* ZnCdSe2(11-20) slab (R3m), 4.2 Å film: PBE electron affinity χ 3.73 eV
* HSnPO3 (Cc), freestanding sheet, 1 layer: LDA electron affinity χ 2.17 eV
* Ta2O5(010) slab (Pmmn), 19.7 Å film: HSE06@PBE electron affinity χ 3.94 eV; vs measured: Ta2O5 (phase not stated): electron affinity = 3.3 eV
* Mg2SSe(11-20) slab (P3m1), 10.4 Å film: r2SCAN+D3(BJ) electron affinity χ 2.97 eV